Simulation summary

bare W(110), reaction Hf(NMe2)4 → Hf(NMe2)3* + NMe2* (Hf(NMe2)4 = tetrakis(dimethylamido)hafnium) at a full inhibitor layer of benzenethiol (bound by PhSH → C6H5* + S* + ½ H2; 2.0 per nm²), 1.48 nm² cell by rev-vdW-DF2//r2SCAN+rVV10 (remark: not checked against measurements; the inhibitors move aside, over an unknown barrier) → ETS − E(separated reactants) 0.54 eV, reaction barrier from the adsorbed state 1.39 eV, change in transition-state energy due to the inhibitor (inhibited − uninhibited, most favorable site on each) 3.54 eV, reaction energy before product desorption, relative to the separated reactants -0.65 eV
unterminated Ru(0001) vs. β-Si3N4(0001) functionalized with OH at 6.0/nm² and NH at 6.0/nm², initial uptake of bis(ethylcyclopentadienyl)ruthenium after the inhibitor butanal (100 Pa; a layer with a one-molecule gap in each cell wherever it stays), precursor pressure at the surface 10 Pa by transition-state theory on optB88-vdW//r2SCAN+rVV10 (no better than guessing on published processes) (remark: r2SCAN+rVV10 missed its lab check on sticking probabilities; first steps on ideal surfaces, not a film's selectivity; the slab has a lower form; this approach missed its lab check on selectivity; uptake on Ru(0001) may be too high) → log₁₀ of the uptake-rate ratio of Ru(0001) to hydroxylated Si3N4 at 150 °C 19.1, log₁₀ of the uptake-rate ratio of Ru(0001) to hydroxylated Si3N4 at 250 °C 15.1, log₁₀ of the uptake-rate ratio of Ru(0001) to hydroxylated Si3N4 at 350 °C 12.2
Al7BN8 (Cm, No. 8), As_B defect, alloy with an ordered atomic arrangement by r2SCAN with HSE06 band edges → 0–0 transition energy for electron capture starting from charge state +1 2.65 eV, relaxation energy for electron capture in charge state +1 1.32 eV, mean phonon energy of the q → q − 1 electron-capture transition with q = +1 62 meV, lower bound to the Huang-Rhys S factor for electron capture at a centre in charge state +1 21.3, classical nonradiative multiphonon (NMP) barrier for electron capture in charge state +1 0.33 eV, PL band width W(300 K) for electron capture by the +1 state 0.74 eV
TaCl5 adsorbed on Cl-terminated Si(100)-(2×1) with one Cl per dimer atom, molecular adsorption, coverage 0.85 nm⁻² by r2SCAN+rVV10 → adsorbate charge state from Bader charge analysis (net charge, electron gain negative) -0.01 e, E_vac(after adsorption) − E_vac(before adsorption) -0.03 eV
near-interfacial H_i defect in an a-Al2O3/a-InGaZnO4 stack, within amorphous Al2O3, 5.2 Å off interface 2, attached to 1 O in charge state q = +1, to 1 Al in charge state q = -1 by HISS (remark: one site in one model; shallow levels aren't counted) → most stable charge state over the full EF range of the a-InGaZnO4 bandgap 1 e
an isolated pair of neutral Sr and Lu atoms, lowest electronic state found by scalar-relativistic r2SCAN → E_HOMO at R = 2.4 Å -2.88 eV, E_HOMO at R = 2.6 Å -2.96 eV, E_HOMO at R = 2.8 Å -3.01 eV, E_HOMO at R = 3 Å -3.09 eV
4-methylamino-3-penten-2-one adsorbed on α-cristobalite SiO2(101) with 4.9 single silanols per nm², molecular adsorption, coverage 0.61 nm⁻² by r2SCAN+rVV10 → adsorbate charge state from Bader charge analysis (net charge, electron gain negative) 0.09 e, E_vac(after adsorption) − E_vac(before adsorption) -0.65 eV
junction of two B20-phase CoSi(001) electrodes separated by a layer of C with an areal density of 7.8 atoms nm⁻², from bottom to top, no twist between close-packed directions by r2SCAN + Landauer transport (remark: this method missed its lab check on sharp joins of pure metals; an idealized interface; sensitive to the cell, as the crystal has few channels; a lower structure may exist) → spin-up RA product 81.9 fΩ m², spin-resolved specific resistance (spin down) 109 fΩ m²
α-gallium(III) nitride, Co_Ga defect, most stable configuration of each charge state by HSE06 hybrid DFT (remark: not checked against measurements) → formation energy change ΔE_form of the defect in charge state 0 for a -1.5% hydrostatic change in cell volume -1 meV, formation energy change ΔE_form of the defect in charge state 0 for a +1.5% hydrostatic change in cell volume 1 meV, change in defect formation energy at -2% biaxial strain in the (001) plane for charge state 0 -8 meV, change in defect formation energy at +2% biaxial strain in the (001) plane for charge state 0 -12 meV, formation enthalpy change of the defect in charge state 0 with uniaxial loading along [100] to -1% strain, preferred orientation -9 meV, formation enthalpy change of the defect in charge state 0 with uniaxial loading along [100] to +1% strain, preferred orientation -6 meV
InGaZnO4 in the amorphous phase, O atom (bonded to 2 In and 1 Ga; 3.63 Å from the defect) at an O vacancy holding two H (charge +2; as one H on metal and a hydroxyl; the missing O was bonded to 2 Ga and 1 Zn; nearest metals Ga at 2.0 Å, Zn at 2.1 Å, Ga at 2.5 Å, Ga at 3.1 Å and In at 3.4 Å) by r2SCAN meta-GGA (remark: not checked against measurements; a learned potential made the glass; without the cell's charged background, about 0.2 eV higher per unit of positive charge; with the core hole its sign may differ) → initial-state ΔBE(O 1s) vs. the O mean in the defect-free film -0.21 eV, initial-state chemical shift of the O 1s XPS binding energy from the same atom's defect-free value 0.05 eV
aqueous reaction HF + H9N3O2Si3 (SMILES O[Si]1(O)N[SiH2]N[SiH2]N1) → SiF(OH)2(NHSiH2NHSiH2NH2), 1 molar in pure water, molecules treated as undissociated, explicit solvent omitted by DLPNO-CCSD(T)/CBS//B3LYP-D4 plus ωB97M-V/SMD solvation (remark: checked against only a few measurements; the continuum hydrates HF too weakly) → G(products) − G(reactants) at 25 °C -67.3 kJ/mol
bare (0001) surface of α-Al2O3, ordered monolayer of the phosphonic acid C18H39O3P (R-PO(OH)2 → RPO3H* + H*, R = octadecyl, H* on a surface anion), grafting density 5.11 molecules/nm², 1 per simulation cell by rev-vdW-DF2 (remark: protons moved, so the layer isn't quite the equation's product; includes a rearrangement of the surface) → N_gauche in the tails 0 per cell, number of adsorbate–surface bonds averaged over the molecules 3 per molecule, mean molecule–substrate oxygen–aluminum bond distance 1.84 angstrom
N vacancy in TiN(001)/a-Ta2O5/TiN(001), in the interfacial atomic layer of the electrode at interface 1, 1 Ta and 5 Ti nearest neighbours, areal density 8.6×10¹³ cm⁻² by DFT (PBEsol) (remark: one site in one model; not checked against measurements) → formation energy at the metal gate Fermi level, chemical potential from N2 molecules 3.27 eV
gaseous Ti(OEt), name: ethoxotitanium by ωB97X-D3(BJ) (remark: a ground state's spin is unsure) → titanium–oxygen distance 1.822 angstrom
Ga-doped polar orthorhombic Hf0.5Zr0.5O2 (Pca2₁) with Ga on 6.25% of cation sites and charge-compensating vacancies on 1.56% of O sites, biaxially strained (+1%) (111) film, one Hf15Zr15Ga2O63 special quasi-random supercell, monodomain state, direction 1 the long axis and direction 3 the polar axis, with P measured from fluorite by r2SCAN+rVV10 (remark: not checked against measurements) → effective thin-film piezoelectric coefficient d33,f (substrate-clamped, along the surface normal) -1.84 pm/V
transition state of the gas-phase silylation Al(CH3CH(CH3)O)(CH3)2 + Si2H6 → Al(SiH3)(CH3)2 + SiH3OCH(CH3)2, on the singlet potential energy surface by ωB97X-D3(BJ) → Al-O distance (breaking bond) 1.83 angstrom, Mayer bond index of the breaking Al···O bond 0.61, r_Si–Si (bond being broken) 2.53 angstrom, Mayer BO (Si-Si, breaking) 0.71, bond-forming Al···Si distance 2.55 angstrom, MBO of the forming Al–Si bond 0.39
cubic scandium(III) oxide (Ia-3, No. 206), (F_O–H_i) defect complex, charge 0, atom: O with 4 Sc at 2.03 to 2.18 Å, 4.2 Å from the defect by r2SCAN meta-GGA → ground-state Bader charge of O -1.37 e, shift in the QTAIM atomic charge of O from its value in the defect-free crystal 0.01 e
H2O on unpassivated RuAl(110), molecular adsorption, coverage 1.00 nm⁻² by r2SCAN+rVV10 → slab deformation energy 0.04 eV, E(adsorbate in adsorbed geometry) − E(relaxed free adsorbate) 0.01 eV, interaction energy of the deformed adsorbate and surface -0.71 eV, nonlocal correlation contribution to the adsorption energy (dispersion) -0.12 eV, ΔZPE_ads 0.08 eV, ω_max of the adsorbate (harmonic) 3827 1/cm
the gas-phase dissociative electron attachment e⁻ + InI2 → InI + I⁻ by PBE0-D3(BJ)//ωB97X-D3(BJ) (remark: not checked against measurements) → 0 K thermochemical threshold energy -1.85 eV
sinoite (disilicon dinitride oxide), Re_Si defect, under the most favourable growth conditions for the dopant, Δμ_Re = 0 eV and Δμ_Si = -1.69 eV relative to the elemental phases by r2SCAN with HSE06 band edges (remark: the defect may not keep this charge in a larger cell; an unsure finite-size correction; not checked against measurements) → formation energy in the -5 charge state with the Fermi level at the valence band maximum 33.71 eV
the gas-phase dissociation SiF2ClI → SiFClI + F by B2GP-PLYP-D3(BJ)//ωB97X-D3(BJ) (remark: not checked against measurements) → BDE(0 K) 6.52 eV
zinc-blende GeSi, Li_Si defect by HSE06 hybrid DFT (remark: may be too deep; a charge may not be stable; a less sure level) → donor level (+/0) above Ev 0.05 eV, donor ionization energy (+/0) 1.04 eV
Ta_3/WC(0001)-W (clean surface, W-terminated), lowest in energy among the flat-lying isomers by r2SCAN+rVV10 → minimum intra-cluster Ta-Ta bond length 2.62 angstrom, shortest interatomic distance to W in the surface 2.55 angstrom, cluster net charge from Bader analysis 0.53 e, Hirshfeld net spin population N↑ − N↓ of the cluster 0.0 Bohr magnetons, energy to detach the cluster from the support with its shape held frozen (positive if bound) 13.84 eV
gas-phase reaction As(OMe)3 + H2O → As(OH)(OMe)2 + MeOH by ωB97M-V//PBE0-D3(BJ) (remark: not checked against measurements) → reaction enthalpy at 298 K -0.8 kJ/mol, Gibbs free energy of reaction at 298 K and 1 bar -5 kJ/mol, Gibbs free energy of reaction at 500 K and 1 bar -9 kJ/mol, Gibbs free energy of reaction at 700 K and 1 bar -13 kJ/mol